First-principles data

## polar tetragonal (P4mm) PbTiO3(001) slab between the (001) faces of two short-circuited platinum electrodes, 13 cation planes thick, ending in PbO, fcc Pt strained to fit the film, abrupt single-domain model
r²SCAN+rVV10 results
remark: not checked against measurements
out-of-plane zero-field polarization of the structure in the film's middle: 87.9 μC/cm²
electric displacement field in the film's middle: 87.1 μC/cm²
out-of-plane strain in the film's middle (relative to the bulk at the same in-plane lattice): -0.3 %
mean out-of-plane polar cation-anion offset in the bulk: 0.41 Å

## a shorted capacitor of polar (Pca21) Hf0.5Zr0.5O2 (111) between Ru(0001) electrodes, 6 cation planes thick, ordered alloy, hcp Ru strained to fit the film, abrupt single-domain model, polarization counted from cubic fluorite, with 1 O removed for each outermost cation at its top interface, polarized away from the top interface
r²SCAN+rVV10 results
remark: not checked against measurements
out-of-plane zero-field polarization of the structure in the film's middle (counted from cubic fluorite): 37.5 μC/cm²
electric displacement field in the film's middle: 38.9 μC/cm²
out-of-plane strain in the film's middle (relative to the bulk at the same in-plane lattice): -0.1 %
mean out-of-plane polar cation-anion offset in the bulk: 0.17 Å

## a shorted capacitor of polar (Pca21) Hf0.5Zr0.5O2 (001) between W(110) electrodes, 8 cation planes thick, ordered alloy, bcc W strained to fit the film, abrupt single-domain model, polarization counted from cubic fluorite, with 1/2 O added and 1/2 H added for each outermost cation at its top interface, polarized toward the top interface
r²SCAN+rVV10 results
remark: not checked against measurements
out-of-plane zero-field polarization of the structure in the film's middle (counted from cubic fluorite): 55.6 μC/cm²
electric displacement field in the film's middle: 55.8 μC/cm²
out-of-plane strain in the film's middle (relative to the bulk at the same in-plane lattice): -0.1 %
mean out-of-plane polar cation-anion offset in the bulk: 0.29 Å

## metal-ferroelectric-metal stack of (001)-oriented Pca2_1 Hf0.5Zr0.5O2 and Mo(001) electrodes at zero bias, 8 cation layers thick, ordered alloy, bcc Mo strained to match the film, abrupt interfaces, single domain, polarization referenced to cubic fluorite
r²SCAN+rVV10 results
remark: not checked against measurements; the electrode is strained by up to 5.6%
out-of-plane zero-field polarization of the structure in the film's middle (counted from cubic fluorite): 59.1 μC/cm²
electric displacement field in the film's middle: 59.8 μC/cm²
out-of-plane strain in the film's middle (relative to the bulk at the same in-plane lattice): -0.2 %